Calculated properties

When tetragonal PtGaSi [P4/nmm, tetragonal] is calculated with r2SCAN, the reflectance (450 nm) is 41 %, the reflectance (550 nm) is 46 %, the reflectance (633 nm) is 62 % and the reflectance (650 nm) is 64 %.

When orthorhombic Y8Ru3Au2 [Cmmm, orthorhombic] is calculated with r2SCAN, the reflectance (450 nm) is 48 %, the reflectance (550 nm) is 52 %, the reflectance (633 nm) is 51 % and the reflectance (650 nm) is 51 %.

When cubic RhAg7 [Fm-3m, cubic] is calculated with r2SCAN, the reflectance (450 nm) is 72 %, the reflectance (550 nm) is 77 %, the reflectance (633 nm) is 76 % and the reflectance (650 nm) is 76 %.

When Y2NiZn2 [C2/m] is calculated with r2SCAN, the reflectance (450 nm) is 52 %, the reflectance (550 nm) is 57 %, the reflectance (633 nm) is 60 % and the reflectance (650 nm) is 61 %.

We ran r2SCAN on rhombohedral Sc3Zr3TaN8 [R-3m, rhombohedral] and found that its reflectance (450 nm) is 27 %, its reflectance (550 nm) is 14 %, its reflectance (633 nm) is 6 % and its reflectance (650 nm) is 5 %.

We ran r2SCAN on tetragonal ZrPd5Sb [P4/mmm, tetragonal] and found that its reflectance (450 nm) is 55 %, its reflectance (550 nm) is 62 %, its reflectance (633 nm) is 63 % and its reflectance (650 nm) is 62 %.

When tetragonal Mg5Ag4Au [P4/mmm, tetragonal] is calculated with r2SCAN, the reflectance (450 nm) is 84 %, the reflectance (550 nm) is 79 %, the reflectance (633 nm) is 74 % and the reflectance (650 nm) is 72 %.

When VPd5P [P4/mmm] is calculated with r2SCAN, the reflectance (450 nm) is 58 %, the reflectance (550 nm) is 62 %, the reflectance (633 nm) is 59 % and the reflectance (650 nm) is 59 %.

When orthorhombic YPd2 [Cmcm, orthorhombic] is calculated with r2SCAN, the reflectance (450 nm) is 44 %, the reflectance (550 nm) is 47 %, the reflectance (633 nm) is 44 % and the reflectance (650 nm) is 44 %.

We ran r2SCAN on RhAu2In2Bi2 [C2/m] and found that its reflectance (450 nm) is 63 %, its reflectance (550 nm) is 64 %, its reflectance (633 nm) is 63 % and its reflectance (650 nm) is 63 %.

When Sc2SiSb [Cmcm] is calculated with r2SCAN, the reflectance (450 nm) is 44 %, the reflectance (550 nm) is 48 %, the reflectance (633 nm) is 45 % and the reflectance (650 nm) is 45 %.

We ran r2SCAN on trigonal Hf3NbAl2C2 [P3m1, trigonal] and found that its reflectance (450 nm) is 44 %, its reflectance (550 nm) is 45 %, its reflectance (633 nm) is 47 % and its reflectance (650 nm) is 47 %.

We ran r2SCAN on Ti2MnIr2CuAl2 [P-4m2] and found that its reflectance (450 nm) is 53 %, its reflectance (550 nm) is 53 %, its reflectance (633 nm) is 50 % and its reflectance (650 nm) is 50 %.

We ran r2SCAN on monoclinic La3Ni3Si [C2/m, monoclinic] and found that its reflectance (450 nm) is 52 %, its reflectance (550 nm) is 53 %, its reflectance (633 nm) is 57 % and its reflectance (650 nm) is 57 %.

When Mg2RhAl6 [P-3m1] is calculated with r2SCAN, the reflectance (450 nm) is 62 %, the reflectance (550 nm) is 63 %, the reflectance (633 nm) is 64 % and the reflectance (650 nm) is 65 %.

We ran r2SCAN on cubic Ni7As [Fm-3m, cubic] and found that its reflectance (450 nm) is 63 %, its reflectance (550 nm) is 64 %, its reflectance (633 nm) is 65 % and its reflectance (650 nm) is 65 %.

We ran r2SCAN on tetragonal Sc4RuIn3 [P4/mmm, tetragonal] and found that its reflectance (450 nm) is 50 %, its reflectance (550 nm) is 52 %, its reflectance (633 nm) is 52 % and its reflectance (650 nm) is 52 %.

When hexagonal Nb2CuC [P6_3/mmc, hexagonal] is calculated with r2SCAN, the reflectance (450 nm) is 46 %, the reflectance (550 nm) is 48 %, the reflectance (633 nm) is 50 % and the reflectance (650 nm) is 51 %.

We ran r2SCAN on CaAgGa2Al [I-4m2] and found that its reflectance (450 nm) is 55 %, its reflectance (550 nm) is 51 %, its reflectance (633 nm) is 50 % and its reflectance (650 nm) is 49 %.

When rhombohedral AgHf4N3 [R-3m, rhombohedral] is calculated with r2SCAN, the reflectance (450 nm) is 66 %, the reflectance (550 nm) is 61 %, the reflectance (633 nm) is 67 % and the reflectance (650 nm) is 67 %.

We ran r2SCAN on cubic CaScIn2 [Fm-3m, cubic] and found that its reflectance (450 nm) is 58 %, its reflectance (550 nm) is 57 %, its reflectance (633 nm) is 51 % and its reflectance (650 nm) is 50 %.

We ran r2SCAN on Al2Ti5N3 [R-3m] and found that its reflectance (450 nm) is 54 %, its reflectance (550 nm) is 51 %, its reflectance (633 nm) is 55 % and its reflectance (650 nm) is 55 %.

We ran r2SCAN on orthorhombic Fe2Zn [Cmcm, orthorhombic] and found that its reflectance (450 nm) is 53 %, its reflectance (550 nm) is 54 %, its reflectance (633 nm) is 57 % and its reflectance (650 nm) is 57 %.

When tetragonal ThOs2Si2 [I4/mmm, tetragonal] is calculated with r2SCAN, the reflectance (450 nm) is 40 %, the reflectance (550 nm) is 40 %, the reflectance (633 nm) is 36 % and the reflectance (650 nm) is 37 %.

We ran r2SCAN+rVV10 on tetragonal La2AsSe [I4_1/amd, tetragonal] and found that its reflectance (450 nm) is 26 %, its reflectance (550 nm) is 26 %, its reflectance (633 nm) is 19 % and its reflectance (650 nm) is 18 %.

We ran r2SCAN on cubic MnCoRuGe [F-43m, cubic] and found that its reflectance (450 nm) is 52 %, its reflectance (550 nm) is 52 %, its reflectance (633 nm) is 51 % and its reflectance (650 nm) is 50 %.

We ran r2SCAN on cubic Sr3Ru4Ge4 [I-43m, cubic] and found that its reflectance (450 nm) is 38 %, its reflectance (550 nm) is 42 %, its reflectance (633 nm) is 42 % and its reflectance (650 nm) is 40 %.

When cubic Y4GeP3 [Pm-3m, cubic] is calculated with r2SCAN, the reflectance (450 nm) is 29 %, the reflectance (550 nm) is 30 %, the reflectance (633 nm) is 32 % and the reflectance (650 nm) is 32 %.

When MgRh3Ga2 [P4/mmm] is calculated with r2SCAN, the reflectance (450 nm) is 49 %, the reflectance (550 nm) is 50 %, the reflectance (633 nm) is 51 % and the reflectance (650 nm) is 51 %.

We ran r2SCAN+rVV10 on orthorhombic barium titanium selenide [C222_1, orthorhombic] and found that its reflectance (450 nm) is 30 %, its reflectance (550 nm) is 33 %, its reflectance (633 nm) is 37 % and its reflectance (650 nm) is 37 %.

We ran r2SCAN on tetragonal Ca2Cu4SnGe3 [P-4m2, tetragonal] and found that its reflectance (450 nm) is 36 %, its reflectance (550 nm) is 48 %, its reflectance (633 nm) is 62 % and its reflectance (650 nm) is 64 %.

When tetragonal CoRh4ZnGa2 [P4/mmm, tetragonal] is calculated with r2SCAN, the reflectance (450 nm) is 54 %, the reflectance (550 nm) is 55 %, the reflectance (633 nm) is 57 % and the reflectance (650 nm) is 56 %.